DFT results

| compound | symmetry | system | experiment | functional | result |
|---|---|---|---|---|---|
| PdSn | Pnma | - | - | phonons alone in r²SCAN, at 300 K | mean free path of conduction electrons at 300 K with the r2SCAN meta-GGA 14.8 nm |
| ThCuKS$_3$ | Cmcm | - | - | r²SCAN+rVV10 | ΔH$_f$ -1.69 eV/atom |
| ScMoC2 | P63/mmc | spin-orbit: if heavy | - | isotropic Eliashberg theory in r²SCAN | superconducting critical temperature T$_c$ from the isotropic Eliashberg equations 52.7 K |
| Ni$_2$La$_2$O$_7$ | Fd$\bar{3}$m | - | - | r²SCAN+U | V/N 12.2 Å3/atom |
| NbHf$_4$N$_5$ | I4/m | - | - | r2SCAN | magnetic moment 0.00 μ_B/atom |
| SrMn2O3 | Immm | - | - | r²SCAN+U, quasi-harmonic to first order | mean linear thermal expansivity α (r2SCAN+U, T = 300 K) 13.8 10⁻⁶/K; r²SCAN+U average coefficient of linear thermal expansion between 300 and 1000 K 15.1 10⁻⁶/K; mode-averaged Gruneisen parameter ⟨γ⟩ at T = 300 K calculated with r²SCAN+U 1.69; r2SCAN+U thermal pressure coefficient at 300 K 4.56 MPa/K |
| WYBaRbO$_6$ | P4/nmm | - | - | derived from AMSET without the carriers' screening of phonons (r²SCAN's bands fitted to HSE06's, with spin-orbit coupling), and from the phonons' Boltzmann equation (r²SCAN) | maximum n-type thermoelectric figure of merit at 900 K (κ$_L$ scaled from 300 K) 0.3 |
| gallium vanadate (GaVO$_4$) | R3c | - | - | r2SCAN | magnetic moment 0.00 μ_B/atom |
| Al$_4$GaN$_5$ | Imm2 | - | - | r2SCAN | calculated energy band gap 3.75 eV |
| RhReTa$_2$ | Fm$\bar{3}$m | - | - | LDA | ΔH$_f$ -0.31 eV/atom |
| half-Heusler IrNbGe | - | - | - | r2SCAN | density ρ 11.07 g/cc; decomposition energy (negative if stable) -200 meV/atom; cohesive energy 6.54 eV/atom |
| Sc$_2$SrS$_4$ | Pnma | - | - | r²SCAN+rVV10 with independent particles and HSE06's gap | polarization-dependent absorption edge shift 0.22 eV; IPA optical dielectric constant 6.28; photovoltaic efficiency limit for an absorber thickness of 500 nm 5.7 %; absorption coefficient at 589 nm 0.00 per μm |
| Mo$_2$WO$_6$ | Pbcn | - | - | r²SCAN+U | max. atomic moment 1.71 μ_B; J$_s$ 0.00 T |
| Sn$_3$As$_4$ | P$\bar{4}$3m | temperature: 300 | - | Boltzmann equation in PET-MAD, on a structure that the potential relaxed and DFT didn't | coherence fraction κ$_C$/κ$_L$ at 300 K (MLIP, BTE) 1.00 %; four-phonon scattering fraction for heat-carrying phonons at 300 K (BTE, MLIP) 10.0 %; MLIP-BTE mean free path Λ$_{50}$ at 50% thermal conductivity accumulation at 300 K 106.5 nm; lattice thermal conductivity along the a axis at 300 K from the Boltzmann transport equation with a machine learning interatomic potential 11.10 W m-1 K-1; MLIP-based phonon thermal conductivity in the b direction at 300 K from Boltzmann transport theory 11.10 W m-1 K-1; lattice contribution to the c-axis thermal conductivity at 300 K from Boltzmann transport theory with a machine learning potential (MLP) 11.10 W m-1 K-1 |
| BeZnS$_2$ | Cm | - | - | HSE06 | calculated energy band gap 3.91 eV |
| Ni$_2$MgBaO$_6$ | P$\bar{3}$1m | temperature: 300 | - | Boltzmann equation in PET-MAD, on a structure that the potential relaxed and DFT didn't | MLIP-BTE ⟨κ$_{lat}$⟩ at 300 K 18.13 W m-1 K-1; lattice thermal conductivity (LTC) along the highest-LTC direction, MLFF-based BTE, 300 K 24.44 W m-1 K-1; lowest principal lattice thermal conductivity (LTC) at 300 K from a phonon BTE calculation with a machine learning potential (MLP) 5.52 W m-1 K-1; max-to-min anisotropy ratio of the phonon thermal conductivity at 300 K from BTE calculations with a machine-learned force field 4.43; isotopically pure mean κ$_L$ at 300 K (MLIP, BTE) 19.34 W m-1 K-1; mode-averaged relative phonon linewidth ⟨Γ/ω⟩ (MLFF + BTE, 300 K) 0.74 % |
| TlSbSe$_2$ | P2$_1$/m | - | TlSbSe2 (monoclinic, P21): band gap 0.82 eV (single crystal) | HSE06 | calculated minimum direct band gap 1.02 eV; calculated band gap in the presence of spin-orbit coupling 0.88 eV |
| GaIn$_4$Cu$_6$LuO$_{12}$ | P$\bar{3}$1m | - | - | r2SCAN | magnetic moment 0.00 μ_B/atom |
| AlTaSi | Fdd2 | spin-orbit: if heavy | - | the Boltzmann equation for a metal (on r²SCAN's electron-phonon coupling, with PBEsol's spin-orbit correction) | phonon-limited electrical resistivity at 300 K 19.28 μΩ·cm; lowest principal value of ρ$_e$-ph at 300 K from r2SCAN with any correction for spin-orbit interaction 18.59 μΩ·cm; ratio of worst-direction to best-direction resistivity in r2SCAN, after any SOC correction 1.11; electronic mean free path ℓ at T = 300 K from r²SCAN, with any spin–orbit coupling correction included 10.0 nm; Drude relaxation time at 300 K (r2SCAN, with any spin-orbit correction) 13.2 fs; ρ(300 K) for 8 nm × 8 nm wire (r2SCAN, SOC-corrected where applicable) 36.0 μΩ·cm |
| Zr$_4$CaP$_5$ | R$\bar{3}$m | - | - | r2SCAN | hyperbolic window width ΔE 0.31 eV; CIELAB chroma C*$_{ab}$ 7; lightness in CIE L*a*b* colour space 66; colour coordinate a* 1; colour coordinate b* -7; lowest of the three principal plasma energies 1.73 eV |
| Fe2Co3 | I4/mmm | - | - | r2SCAN | bulk elastic modulus 202 GPa |
| LuCuO2 | P42/mmc | - | - | r2SCAN | ΔH$_f$ -2.29 eV/atom |
| LaAl2Si2 | P-3m1 | - | - | r2SCAN | V/N 21.8 Å3/atom |
| Ge$_3$W$_4$S$_{11}$ | P$\bar{3}$ | - | - | HSE06 | calculated energy band gap 0.94 eV |